Computed values

* beta-Ga2O3, beryllium–silicon complex (Be_Ga–Si_Ga), charge +1, spin 1/2, on the Ga site with 4 O at a mean 1.84 Å and the Ga site with 4 O at a mean 1.84 Å, about Cs symmetry, nucleus: Ga with 4 O at 1.83 to 1.89 Å, 4.37 Å from the atom with the most spin: PBEsol on HSE06 geometries (remark: the isotropic part lacks core polarization) A_iso(⁶⁹Ga) -3.88 MHz, anisotropic part (A∥ − a_iso)/2 of the ⁶⁹Ga hyperfine interaction 0.17 MHz
* amorphous In-Zn oxide (In:Zn = 2:1), O atom (bonded to 2 In and 2 Zn; 3.70 Å from the defect) at interstitial H (charge +1; as a hydroxyl; nearest metals Zn at 2.4 Å, Zn at 2.5 Å, In at 2.6 Å, Zn at 2.6 Å and Zn at 3.0 Å): HSE06 on r2SCAN geometries (remark: such values missed their lab check; a learned potential made the glass) ¹⁷O NMR quadrupolar coupling parameter C_Q -3.07 MHz
* O_i near the SiO2/Si0.5Ge0.5(001) interface, Si0.5Ge0.5 coherently strained to Si, located 3.7 Å inside the amorphous SiO2 layer from interface 2, coordinated by 1 O + 1 Si at charge 0 and by 2 Si at charge -2: DFT-HSE06 (remark: one site in one model; its depth differs with its charge) net spin magnetic moment in charge state -2 0.00 μ_B, nearest-neighbour distance of the O atom (O–Si), q = -2 1.617 Å, IAO charge of the O atom, charge state -2 -0.94 e
* pre-reaction complex of the gas-phase ligand exchange Al(C2H5)Cl2 + Zn(C2H5)2 → Al(C2H5)2Cl + Zn(C2H5)Cl, S = 0: PBE0-D3(BJ)//ωB97X-D3(BJ) (remark: not checked against measurements) relative enthalpy ΔH at 298 K (isolated reactants taken as zero) -29.8 kJ/mol
* elementary step SiH4* → SiH3* + H* on Cl-covered Ru(0001) with 6.9 preadsorbed Cl atoms per nm², periodic surface cell of 1.02 square nanometres: optB88-vdW//rev-vdW-DF2 (remark: the same calculation in rev-vdW-DF2 missed its lab check on clean surfaces' barriers; it may split as it lands) forward activation barrier from the adsorbed reactant 0.23 eV
* adsorbate-free Al(111) surface, ordered monolayer of the phosphonic acid C11H25O3P (R-PO(OH)2 → RPO3H* + ½ H2, R = undecyl), 1-molecule cell, 4.84 molecules/nm²: optB88-vdW on rev-vdW-DF2 geometries (remark: not checked against measurements; a thicker slab binds a little more weakly) energy of reaction per attached molecule starting from the unfunctionalised substrate and the gas (negative if downhill) -3.82 eV
* alpha-Al2O3 (R-3c), C on O's site next to C on O's site, charge 0, spin 1, about C1 symmetry, nucleus: Al with 3 O at 1.77 to 1.83 Å and 2 C at 1.94 to 1.98 Å, 1.94 Å from the atom with the most spin: DD-PBE0 on HSE06 geometries ²⁷Al nuclear quadrupole coupling constant (NQCC) -10.7 MHz, Voronoi spin population of the atom 0.098 electrons
* bare Ir(111), ordered monolayer of the amine C18H39N (R-NH2 → RNH2*, R = octadecyl), 5.24 molecules per nm², 1 per cell: rev-vdW-DF2 n(gauche) for the tail bonds 0 per cell, mean number of adsorbate–substrate bonds 1 per molecule, distance from the adsorbed molecule's N to the surface Ir it is bonded to 2.19 Å
* hydroxylated (101) face of α-cristobalite SiO2 with 4.9 OH nm⁻² present as single silanols, band of the Si-O stretch of O bonded to B and Si (mixed with the B-O stretch of OH bonded to B and Hf; one mode per cell) at the reacting site after the step B-O-H* + HfCl4 → B-O-HfCl3* + HCl (earlier: BCl3 binds at O-H and loses Cl as HCl, then H2O replaces the grafted group's Cl with OH, releasing HCl (twice)), slab model with a cell area of 1.6 nm²: rev-vdW-DF2 (remark: the product may have lower forms) average bond length for the stretching mode 1.631 Å
* inward diffusion of F at the Ni-terminated δ-Ni2Si(100) surface, b < a < c, F coverage 1.9 nm⁻², from the lowest-energy adsorption site to the lowest-energy site at depth ≤ 2.15 Å: BEEF-vdW + harmonic transition-state theory on rescaled rev-vdW-DF2 geometries and vibrations (remark: not checked against measurements; rough, as the saddle is mainly a motion of other atoms; the saddle leads to a state with a displaced host atom) rate constant at 200 °C expressed as log₁₀(k/s⁻¹) -27.4, rate constant at 300 °C expressed as log₁₀(k/s⁻¹) -20.5, rate constant at 400 °C expressed as log₁₀(k/s⁻¹) -15.6
* B1-phase GaN with Li occupying 12.5% and Ta occupying 12.5% of cation sites, relaxed lattice parameters and positions (zero stress), one Ga36Li6Ta6N48 SQS, no configurational averaging: r2SCAN+rVV10 CN_eff(Ga) 5.6, average bond length l_av of Ga 2.096 Å, CN_eff(Ta) 5.5, average bond length l_av of Ta 2.075 Å, CN_eff(Li) 5.8, average bond length l_av of Li 2.212 Å
* the reaction Rh(CH2CHCH2)3* → Rh(CH2CHCH2)2(CH2CHCH)* + H* on Rh(111) precovered with 7.6 CO per nm², 1.57 nm² cell: harmonic transition-state theory on optB88-vdW//rev-vdW-DF2 (remark: the same calculation in rev-vdW-DF2 missed its lab check on clean surfaces' barriers; any barrier to entering the layer is left out; may be too fast, as any rise to the separated fragments isn't counted) log10(reaction probability per collision from the gas) at 300 °C, site blocking by the layer ignored 0.0
* OsAl (Pm-3m, #221), substitutional iridium impurity at the aluminum site: optB86b-vdW on r2SCAN geometries (remark: not checked against measurements) solution energy of Ir relative to bulk Ir and bulk Al 2.08 eV
* elementary step Ni(cyclo[CCHCHCHCH])(CH2CHCH2)* → Ni(CH2CHCH2)* + cyclo[CCHCHCHCH]* over Ni2Al3(10-11) with Al termination: harmonic transition-state theory on r2SCAN+rVV10//rev-vdW-DF2 (remark: the same calculation in rev-vdW-DF2 missed its lab check on barriers; an adsorbate's ring lies on the surface, and has nearly left its metal) decadic logarithm of the forward rate coefficient in s⁻¹ at 200 °C 7.8, decadic logarithm of the forward rate coefficient in s⁻¹ at 300 °C 8.7, decadic logarithm of the forward rate coefficient in s⁻¹ at 400 °C 9.3
* Br-covered Si(111) at 10.4 Br atoms/nm², starting from the clean (2×2) reconstruction with adatoms and rest atoms, in-plane supercell area: 1.53 nm2: rev-vdW-DF2//r2SCAN+rVV10 (remark: a rebuilt layer, which a real surface needn't reach; r2SCAN+rVV10 missed its lab check on level shifts) vacuum level shift relative to the unmodified surface, referenced to the electrostatic potential deep in the slab 0.76 eV
* amorphous Si2N2O with 1.7 NH2, 3.4 OH and 3.4 NH per nm², etch step (*O)SiF3 + HCl(g) → *OH + SiClF3(g) (HCl breaking the last Si-O back bond; once the site has reacted with 2 HF; the site also has a dative bond to *NH2), at the Si that starts bonded to F at 1.64, F at 1.64, F at 1.67, N at 1.75 and O at 1.77 Å, whose 1.77 Å bond breaks, 1.18 nm² cell: transition-state theory on HSE06-D3(BJ)//r2SCAN+rVV10 (remark: r2SCAN+rVV10 missed its lab check on barriers; a higher saddle may lie on the way; its edge-sharing tetrahedra may be unusually reactive; one patch of a glass that a learned potential made; one site of one small amorphous model; the reference surface relaxed to a lower form; the surface is metastable, as it has a lower form) common logarithm of the rate in s⁻¹ per empty site for crossing the barrier from the gas at 1 Torr and 25 °C -36.9, common logarithm of the rate in s⁻¹ per empty site for crossing the barrier from the gas at 1 Torr and 250 °C -20.1, common logarithm of the rate in s⁻¹ per empty site for crossing the barrier from the gas at 1 Torr and 600 °C -11.1